Relaxed structures from a DFT study of SiCl4 adsorbed on Si-terminated CoSi2(111) precovered with 6.3 CH2CHCH2 per nm²

They can include metastable forms and reference structures, such as a clean host or a free molecule. Learned potentials proposed many of the starting structures, and made any amorphous part.

A slab (C21Cl4Co36H35Si73), relaxed in rev-vdW-DF2 with the first 54 atoms held:
169
Lattice="11.3475 0 0 -5.6737 9.8272 0 0 0 32.5" pbc="T T F"
Si 0 2.184 6
Si 3.782 2.184 6
Si 7.565 2.184 6
Si -1.891 5.46 6
Si 1.891 5.46 6
Si 5.674 5.46 6
Si -3.782 8.735 6
Si 0 8.735 6
Si 3.782 8.735 6
Co 1.891 1.092 6.772
Co 5.674 1.092 6.772
Co 9.456 1.092 6.772
Co 0 4.368 6.772
Co 3.782 4.368 6.772
Co 7.565 4.368 6.772
Co -1.891 7.643 6.772
Co 1.891 7.643 6.772
Co 5.674 7.643 6.772
Si 0 0 7.544
Si 3.782 0 7.544
Si 7.565 0 7.544
Si -1.891 3.276 7.544
Si 1.891 3.276 7.544
Si 5.674 3.276 7.544
Si -3.782 6.552 7.544
Si 0 6.552 7.544
Si 3.782 6.552 7.544
Si 1.891 1.092 9.088
Si 5.674 1.092 9.088
Si 9.456 1.092 9.088
Si 0 4.368 9.088
Si 3.782 4.368 9.088
Si 7.565 4.368 9.088
Si -1.891 7.643 9.088
Si 1.891 7.643 9.088
Si 5.674 7.643 9.088
Co 0 0 9.86
Co 3.782 0 9.86
Co 7.565 0 9.86
Co -1.891 3.276 9.86
Co 1.891 3.276 9.86
Co 5.674 3.276 9.86
Co -3.782 6.552 9.86
Co 0 6.552 9.86
Co 3.782 6.552 9.86
Si 0 2.184 10.633
Si 3.782 2.184 10.633
Si 7.565 2.184 10.633
Si -1.891 5.46 10.633
Si 1.891 5.46 10.633
Si 5.674 5.46 10.633
Si -3.782 8.735 10.633
Si 0 8.735 10.633
Si 3.782 8.735 10.633
Si 1.866 3.249 12.145
Si 5.661 3.256 12.132
Si 3.787 6.528 12.133
Si -5.656 9.81 12.148
Si -1.928 9.788 12.149
Si 1.898 9.814 12.119
Si -1.885 3.284 12.15
Si -3.755 6.532 12.159
Si -0.041 6.507 12.161
Co -0.032 8.703 12.901
Co 3.739 2.147 13.003
Co 7.534 2.155 12.997
Co 1.86 5.425 12.983
Co 5.658 5.425 13.02
Co 3.762 8.707 12.993
Co -0.02 2.184 13.058
Co -1.9 5.448 13.136
Co -3.781 8.69 13.086
Si 5.652 1.053 13.484
Si 9.442 1.068 13.503
Si 3.764 4.351 13.528
Si 1.863 7.628 13.468
Si 5.657 7.62 13.534
Si 1.871 1.065 13.58
Si 7.554 4.338 13.554
Si 0.014 4.38 13.66
Si -1.841 7.658 13.705
Si 4.504 2.568 15.215
Si 0.543 9.041 15.194
Si 8.237 2.497 15.261
Si 0.717 2.588 15.316
Si 2.565 5.837 15.257
Si 6.355 5.811 15.304
Si 4.465 9.11 15.293
Si -1.242 5.834 15.441
Si -3.117 9.098 15.396
Co 2.551 8.073 15.523
Co 6.368 1.413 15.566
Co 10.19 1.47 15.552
Co 4.47 4.755 15.627
Co 6.341 8.004 15.617
Co 2.626 1.486 15.65
Co 8.24 4.677 15.665
Co 0.699 4.783 15.932
Co -1.268 7.999 16.05
Si 0.69 0.406 16.646
Si 8.233 0.376 16.61
Si 4.512 0.473 16.616
Si -1.277 3.561 16.594
Si 2.675 3.628 16.606
Si 6.326 3.61 16.627
Si 4.429 6.939 16.608
Si 0.79 7.003 16.597
Si -3.215 6.851 16.698
C 0.657 4.392 18.046
C -0.884 8.251 18.124
C -0.484 3.434 18.317
C 0.507 7.683 18.342
H 9.763 0.256 18.425
H -0.122 2.404 18.391
C 2.053 3.894 18.383
H 6.687 6.136 18.438
H 2.902 6.614 18.413
C -1.037 9.732 18.426
C 8.761 0.714 18.47
H 8.946 1.8 18.46
C 6.325 3.271 18.519
H 0.432 5.355 18.5
C -3.657 6.588 18.549
C 3.898 7.094 18.466
H 1.243 8.486 18.465
C -4.817 9.775 18.546
H 4.273 2.431 18.628
H 6.974 2.381 18.57
H -1.626 7.641 18.639
H 3.704 8.161 18.627
H 5.907 8.864 18.592
H -3.774 9.424 18.553
H -2.537 4.744 18.871
H 2.669 4.656 18.879
H 3.714 0.136 18.974
H 5.486 0.336 18.977
H 2.051 2.987 19.003
H 6.852 4.063 19.069
H -3.821 7.537 19.074
C 5.043 2.944 19.213
H -1.036 3.665 19.24
H 0.575 7.026 19.223
C -2.801 5.685 19.355
H 4.849 5.451 19.576
C 4.641 6.523 19.619
C 8.133 0.349 19.775
C 0.607 0.751 19.777
H -0.431 1.024 19.993
H 2.28 9.115 19.977
C 4.799 3.202 20.502
H 2.588 0.821 20.567
H 8.048 2.294 20.639
C -2.361 5.927 20.596
C 1.534 1.084 20.686
C 5.005 7.205 20.712
C 7.871 1.221 20.757
H 4.803 8.274 20.827
H 3.852 2.929 20.971
H 5.535 3.709 21.133
H -1.742 5.203 21.132
H -2.605 6.856 21.12
Cl 1.45 5.353 21.481
H 5.527 6.713 21.536
H 1.262 1.63 21.592
H 7.464 0.891 21.714
Cl 0.014 8.335 21.921
Si 0.976 6.793 22.843
Cl 2.676 7.493 23.713
Cl -0.249 5.99 24.259

A slab (C21Co36H35Si72), relaxed in rev-vdW-DF2 with the first 54 atoms held:
164
Lattice="11.3475 0 0 -5.6737 9.8272 0 0 0 32.5" pbc="T T F"
Si 0 2.184 6
Si 3.783 2.184 6
Si 7.565 2.184 6
Si -1.891 5.46 6
Si 1.891 5.46 6
Si 5.674 5.46 6
Si -3.782 8.735 6
Si 0 8.735 6
Si 3.783 8.735 6
Co 1.891 1.092 6.772
Co 5.674 1.092 6.772
Co 9.456 1.092 6.772
Co 0 4.368 6.772
Co 3.783 4.368 6.772
Co 7.565 4.368 6.772
Co -1.891 7.643 6.772
Co 1.891 7.643 6.772
Co 5.674 7.643 6.772
Si 0 0 7.544
Si 3.783 0 7.544
Si 7.565 0 7.544
Si -1.891 3.276 7.544
Si 1.891 3.276 7.544
Si 5.674 3.276 7.544
Si -3.783 6.552 7.544
Si 0 6.552 7.544
Si 3.783 6.552 7.544
Si 1.891 1.092 9.088
Si 5.674 1.092 9.088
Si 9.456 1.092 9.088
Si 0 4.368 9.088
Si 3.783 4.368 9.088
Si 7.565 4.368 9.088
Si -1.891 7.643 9.088
Si 1.891 7.643 9.088
Si 5.674 7.643 9.088
Co 0 0 9.861
Co 3.783 0 9.861
Co 7.565 0 9.861
Co -1.891 3.276 9.861
Co 1.891 3.276 9.861
Co 5.674 3.276 9.861
Co -3.783 6.552 9.861
Co 0 6.552 9.861
Co 3.783 6.552 9.861
Si 0 2.184 10.633
Si 3.783 2.184 10.633
Si 7.565 2.184 10.633
Si -1.891 5.46 10.633
Si 1.891 5.46 10.633
Si 5.674 5.46 10.633
Si -3.782 8.735 10.633
Si 0 8.735 10.633
Si 3.783 8.735 10.633
Si -1.885 3.285 12.149
Si 1.867 3.251 12.145
Si 5.662 3.258 12.132
Si 3.788 6.53 12.132
Si -5.657 9.813 12.148
Si -1.927 9.791 12.148
Si 1.897 9.815 12.119
Si -3.756 6.534 12.158
Si -0.04 6.509 12.16
Co -0.033 8.704 12.909
Co 3.741 2.151 13.003
Co 7.535 2.157 12.996
Co 1.86 5.428 12.983
Co 5.658 5.428 13.021
Co 3.763 8.709 12.993
Co -0.019 2.187 13.058
Co -1.899 5.447 13.133
Co -3.782 8.695 13.082
Si 5.654 1.058 13.484
Si 9.443 1.07 13.502
Si 3.764 4.354 13.528
Si 1.866 7.629 13.47
Si 5.659 7.623 13.533
Si 1.872 1.068 13.58
Si 7.555 4.341 13.552
Si 0.015 4.383 13.659
Si -1.848 7.656 13.694
Si 4.506 2.576 15.214
Si 0.567 9.057 15.196
Si 8.243 2.504 15.259
Si 0.718 2.595 15.316
Si 2.568 5.839 15.258
Si 6.36 5.815 15.303
Si 4.474 9.114 15.292
Si -1.238 5.842 15.435
Si -3.11 9.109 15.39
Co 10.193 1.473 15.55
Co 2.562 8.075 15.522
Co 6.373 1.426 15.565
Co 2.628 1.498 15.65
Co 4.474 4.761 15.625
Co 6.353 8.008 15.614
Co 8.246 4.685 15.662
Co 0.699 4.788 15.932
Co -1.251 8.014 16.022
Si 0.696 0.412 16.641
Si 8.242 0.383 16.609
Si 4.516 0.483 16.607
Si -1.275 3.566 16.591
Si 2.678 3.64 16.616
Si 6.332 3.62 16.624
Si 4.442 6.943 16.602
Si 0.796 7.008 16.595
Si -3.203 6.857 16.691
C 0.644 4.402 18.048
C -0.865 8.275 18.099
C -0.486 3.431 18.313
C 0.518 7.698 18.338
H 9.77 0.302 18.427
H -0.114 2.404 18.376
C 2.045 3.923 18.39
H 2.917 6.674 18.415
C -1.022 9.752 18.414
C 8.751 0.717 18.478
H 8.892 1.811 18.486
C 6.326 3.3 18.519
H 0.403 5.364 18.497
H 6.737 6.169 18.488
C 3.929 7.117 18.461
H 1.259 8.496 18.454
H -3.757 9.448 18.544
C -4.805 9.784 18.54
H 4.281 2.443 18.615
H 6.99 2.424 18.585
C -3.602 6.613 18.56
H -1.616 7.663 18.59
H 3.777 8.192 18.618
H 5.932 8.865 18.588
H -2.564 4.729 18.913
H 2.648 4.698 18.884
H 3.732 0.146 18.972
H 5.503 0.356 18.96
H 2.05 3.022 19.02
H 6.833 4.11 19.062
H -3.738 7.573 19.074
C 5.043 2.961 19.205
H -1.042 3.646 19.235
H 0.572 7.052 19.231
C -2.72 5.718 19.346
H 4.838 5.446 19.56
C 4.659 6.522 19.61
C 8.129 0.295 19.768
C 0.615 0.758 19.772
H -0.424 1.023 19.991
H 2.362 9.049 19.956
C 4.789 3.217 20.492
C -2.117 6.021 20.504
H 2.599 0.841 20.554
C 1.543 1.095 20.677
H 7.861 2.211 20.665
C 5.045 7.188 20.705
C 7.772 1.125 20.757
H 4.875 8.262 20.825
H 3.841 2.939 20.955
H -1.479 5.301 21.02
H -2.24 7.001 20.975
H 5.517 3.729 21.127
H 5.559 6.679 21.523
H 1.272 1.638 21.585
H 7.372 0.742 21.696
